Simulation summary

mBEEF run on barium strontium platinum oxide (BaSrPt2O6) (space group P3m1, #156) finished: computed minimum direct band gap = 2.486 eV
WC run on Cu2CoAl4 intermetallic (space group P4/mmm, #123) finished: formation energy per atom = -0.28 eV per atom
DFT (LDA) run on tin lead magnesium selenide (Sn4PbMgSe6) (space group C2/m, #12) (remark: doubtful: it includes the strain energy of another functional's geometry) finished: formation energy per atom = -0.54 eV per atom
r2SCANh run on Y2InGaAl3Sb7 (space group Cm, #8) (remark: doubtful) finished: computed minimum direct band gap = 0.602 eV
MACE-MPA-0 (machine-learned potential) run on barium gold nickel antimonide (Ba2AuNiSb2) (space group P-6m2, #187) finished: formation energy per atom = -0.75 eV per atom
GW (G0W0@HSE06) run on hafnium zirconium oxide (Hf3ZrO8) (space group Amm2, #38), (001) in-plane biaxial strain of +3% finished: computed minimum direct band gap = 6.012 eV
DFT-PBEsol run on Sr2IrPt (space group R3m) finished: computed band-gap energy = 0.00 eV
DFT-PBEsol run on Mn2Pt5Co intermetallic (space group P3m1, #156), (0001) plane strained biaxially by +3%, remaining dimensions unchanged finished: magnetization M = 1.30 μ_B/atom
DFT-PBEsol run on strontium niobium iron sulfide (Sr3NbFe2S9) (space group P-3m1, #164) finished: density = 4.182 g cm⁻³, average distance from each atom to its closest neighbor = 2.492 Å, cell length a = 6.577 Å, c-axis lattice parameter = 8.013 Å, avg. NN distance at the S site (2 neighbors) = 2.324 Å
DFT-r2SCAN run on PbGe3Si14C2 (space group Pm), -1% biaxial strain in the (100) plane finished: largest Ge–ligand distance in the first coordination shell = 2.417 Å, lattice strain perpendicular to the (100) planes = 0.735 %
DFT-r2SCAN run on Hf4IrNi3 intermetallic (space group R-3m, #166), in the unit cell of Ti4IrNi3 finished: DOS near E_F (about ±0.2 eV) = 0.808 states/eV per atom
HSE06+D3 run on C2H6Se6 (space group P21/c), -1.5% uniaxial strain along [010] finished: cell length a = 9.433 Å, b-axis lattice constant = 4.270 Å, c-axis lattice parameter = 15.41 Å, density = 2.916 g cm⁻³, average distance from each atom to its closest neighbor = 1.517 Å, shortest C–X distance (X in the first shell) = 1.463 Å